| crystal | system | method | remark | result |
|---|---|---|---|---|
| clean (110)-oriented GaAs surface | F atom (bonded to As of the surface) of reacted F2 (split into F (on As) and F (on Ga)), θ = 0.74 nm⁻² | PBEsol ΔSCF on r2SCAN+rVV10 geometries | not checked against measurements; other products may be lower | F 1s BE shift (reference: F attached to F in F₂ vapor) -7.53 eV |
| cubic yttrium oxide | fluorine–fluorine defect pair (F_{O}–F_{O}), charge 0, atom: F with 4 Y at 2.32 to 2.46 Å, 1 F at 2.48 Å and 4 O at 2.58 to 2.71 Å, part of the defect | r2SCAN ΔSCF | such values missed their lab check, which had only other elements | F 1s core-level binding energy shift relative to substitutional F on the O site in charge state +1 -1.57 eV; initial-state contribution to the F 1s core-level shift relative to substitutional F on the O site in charge state +1 -1.39 eV; final-state screening term in ΔE_B(F 1s) relative to F_O(q = +1) -0.18 eV |
| a-Si₂N₂O whose surface holds 1.7 NH₂, 3.4 OH and 3.4 NH per nm² | F atom (bonded to Hf; one of 2 alike) of intact adsorbed HfF4, θ = 0.85 nm⁻² | HSE06 ΔSCF on r2SCAN+rVV10 geometries | not checked against measurements; one small patch, and a learned potential made the glass; the surface is metastable, as it has a lower form | chemical shift ΔE_b of the fluorine 1s binding energy relative to fluorine bonded to hafnium in HfF₄ vapour -3.15 eV |
| bare, unpassivated (-111) surface of the monoclinic polymorph of ZrO₂ | F atom (bonded to S; one of 5 alike) of intact adsorbed SF6, θ = 0.75 nm⁻² | r2SCAN ΔSCF on r2SCAN+rVV10 geometries | not checked against measurements; less sure, as electrons probably drifted into a level that the hole pulls down | chemical shift ΔE_b of the fluorine 1s binding energy relative to fluorine bonded to sulfur in SF₆ vapour -0.42 eV; final-state effect on the F 1s core-electron binding energy shift from F bonded to S in gaseous SF₆ -1.14 eV |
| amorphous SiO₂ surface at a coverage of 4.1 OH per nm² | F atom (bonded to Ta; F-Ta 1.87 Å; one of 4 alike) of intact adsorbed TaF5, θ = 0.69 nm⁻² | HSE06 ΔSCF on r2SCAN+rVV10 geometries | not checked against measurements; one small patch, and a learned potential made the glass; the surface is metastable, as it has a lower form | F 1s core-electron binding-energy shift relative to molecular TaF₅ in the gas phase, F bound to Ta, mean over 5 atoms -1.63 eV |
| hydroxylated (001) surface of monoclinic HfO₂ with 7.6 bridging OH groups per nm² | F atom (bonded to Mo, and to Hf of the surface) of intact adsorbed MoF6, θ = 0.95 nm⁻² | HSE06 ΔSCF on r2SCAN+rVV10 geometries | not checked against measurements; at best metastable, as a reacted form is lower | chemical shift ΔE_b of the fluorine 1s binding energy relative to fluorine bonded to molybdenum in MoF₆ vapour -3.14 eV |
| bare hexagonal La2O3(0001) | F atom (bonded to 4 La of the surface) of reacted MoF6 (split into F5MoO (with O from the slab, on La) and F (on La)), coverage 0.83 per nm² | PBEsol ΔSCF on r2SCAN+rVV10 geometries | not checked against measurements; other products may be lower; a little less sure, as it converged slowly | chemical shift ΔE_b of the fluorine 1s binding energy relative to fluorine bonded to molybdenum in MoF₆ vapour -3.92 eV |
| hydroxylated (111) surface of MgO with a bridging OH coverage of 13.1 nm⁻² | F atom (bonded to 3 Mg of the surface; accepting an H bond from O) of reacted CF2 (split into CHFO (with OH from the slab, with no bond to the surface) and F (on Mg)), θ = 1.09 nm⁻² | HSE06 ΔSCF on r2SCAN+rVV10 geometries | not checked against measurements; other products may be lower | chemical shift ΔE_b of the fluorine 1s binding energy relative to fluorine bonded to carbon in CF₂ vapour -6.93 eV |